* ZrIr3Ge2Si2 [No. 6]: MACE-MPA-0 (machine-learned potential) (remark: without LO-TO splitting) highest zone-center phonon frequency 413 cm⁻¹
* Mg2ZrCu [No. 139]: PET-OMat-S (machine-learned potential) (remark: without LO-TO splitting) highest zone-center phonon frequency 256 cm⁻¹